Computed values

chlorinated monoclinic HfO2(-111), with 9.2 Cl per nm², ligand transfer Cl* + HCOOH → HCOO* + HCl, which hands HCOO to a top Hf atom (originally bonded to 4 O and 3 Cl), 1.31 nm² cell | r2SCAN+rVV10 (remark: a far lower form of the product probably exists; includes the strain of a crowded layer; the product has a lower form) | r(O–Hf) for the newly formed bond, product 2.21 Å
bare rutile SnO2(110), ordered monolayer of the thiol C7H8S (R-SH → RS* + H*, R = benzyl, H* on a surface anion), 3.11 molecules per nm², 2 per cell | optB88-vdW on rev-vdW-DF2 geometries (remark: this kind of calculation missed its lab check; sensitive to the slab's thickness; such changes were mostly too negative) | Φ_coated − Φ_uncoated (step in E_vac at zero band bending) -1.33 eV
diamond(100)-2×1, clean, symmetric-dimer model, C atom (bonded to H, N and C) of intact adsorbed pyridine, coverage 0.99 per nm² | r2SCAN on r2SCAN+rVV10 geometries | initial-state Bader charge of C (no core hole) 0.78 e | Bader charge on C in the core-hole state, including the charge of the hole -0.52 e | extra electrons in the adsorbate's Bader volumes with the core hole relative to the ground state (overestimate of charge transfer) 0.46
Si(001)-(2×1):H surface (termination intact outside the sites involved), band of the antisymmetric deformation of GeH3 bonded to Si (one mode per cell) at the reacting site after the step Ge2H6(g) → GeH3* + GeH3* (at neighbouring atoms of two dimers in one row (bare Si and bare Ge)), 2.4 nm² cell | r2SCAN+rVV10 (remark: not checked against measurements; the product may have lower forms) | infrared intensity per cell for polarization perpendicular to the surface 1.7 km/mol
monoclinic ZrO2 (P21/c), Pd_Zr defect, charge +1, spin 1/2, about C1 symmetry, nucleus: Zr with 7 O at 2.03 to 2.39 Å, 2.39 Å from the atom with the most spin | HSE06 (remark: hardly checked against measurements for such a metal; a lower, rearranged state exists; the isotropic part is numerically unsure by about 3 MHz; the isotropic part lacks core polarization) | ⁹¹Zr isotropic hyperfine coupling constant 7.16 MHz
the aqueous cleavage of the Ge-O bond of Ge(GeH3)2(OH)-OGeH3 (a cluster model of germanium's native oxide) by water, 3 further explicit waters, in pure water, direct path with no adduct | ωB97M-V/SMD//B3LYP-D4 (remark: this method missed its lab check) | Gibbs energy change ΔG for forming the prereaction complex from the separated reactants at 25 °C 10.7 kJ mol⁻¹ | free-energy barrier from the separated reactants for forming one Ge–O bond and cleaving another Ge–O bond with 2 hydrogen transfers at 25 °C 94.7 kJ mol⁻¹ | G(product complex) − G(separated reactants) at 25 °C 17.7 kJ mol⁻¹
the reaction RuCp2* → Ru(Cp)* + (Cp)* on Ru(10-15) precovered with 8.9 NH per nm², 1.69 nm² cell | RPBE//rev-vdW-DF2 | energy of the activated complex relative to the reactant in the gas phase 3.95 eV
alpha-Al2O3, Ca_Al–La_Al center, in its lowest form at each charge | HSE06 (remark: the supercell may bias an open shell's anisotropy; not checked against measurements) | (0/-1) charge transition level above the VBM at -1.5% hydrostatic volume change 1.574 eV | (0/-1) charge transition level above the VBM at +1.5% hydrostatic volume change 1.526 eV | CTL (0/-1) referenced to the valence band edge, -2% in-plane biaxial strain on (001) 1.612 eV | CTL (0/-1) referenced to the valence band edge, +2% in-plane biaxial strain on (001) 1.281 eV | defect level E(0/-1) − E_v in the most stable orientation, uniaxially stressed along [100] to -1% strain 1.576 eV | defect level E(0/-1) − E_v in the most stable orientation, uniaxially stressed along [100] to +1% strain 1.527 eV
elementary step CH3CCHCCH* + * → CH3CCHC* + CH* on Al-terminated Ni2Al3(10-11) | harmonic transition-state theory on RPBE//rev-vdW-DF2 | log10(k_1/s⁻¹), forward step, T = 200 °C -2.2 | log10(k_1/s⁻¹), forward step, T = 300 °C 0.6 | log10(k_1/s⁻¹), forward step, T = 400 °C 2.5 | lg(k_rev/s⁻¹) at 300 °C, site-normalised, unit coverages -9.0
metathesis reaction BBr2CH2CH3 + Zn(C2H5)2 → BBr(CH2CH3)2 + Zn(C2H5)Br in the gas phase | transition-state theory with Eckart tunneling on ωB97M-V//ωB97X-D3(BJ) (remark: not checked against measurements; overstated, as the saddle lies below the reactants) | log₁₀ reaction probability per collision (100 °C, high-pressure limit) -7.0 | log₁₀ reaction probability per collision (200 °C, high-pressure limit) -7.0 | log₁₀ reaction probability per collision (300 °C, high-pressure limit) -7.0 | log₁₀ reaction probability per collision (400 °C, high-pressure limit) -7.0
insertion MoOCl3(g) + SiF2(g) → MoO(SiClF2)Cl2(g) | PBE0-D3(BJ)//ωB97X-D3(BJ) (remark: the same calculation in ωB97M-V missed its lab check on transition metals' reaction enthalpies) | heat of reaction ΔH at 298 K -175.6 kJ mol⁻¹
bare β-Ga2O3 (010) surface, surface Ga atom (bonded to H and 3 O; level with the adsorbate-free surface's top heavy atom) beside reacted SiH(NMe2)3 (split into C4H12N2Si (on Ga and O), H (on Ga) and C2H6N (on Ga)), coverage 0.73 per nm² | r2SCAN ΔSCF on r2SCAN+rVV10 geometries (remark: its lab check passed, but had no case like this; the surface is metastable, as it has a lower form; its calibration, in a metal, may not carry over; other products may be lower) | BE(Ga 2p3/2) relative to E_vac of the surface prior to adsorption (single-line experimental calibration) 1122.16 eV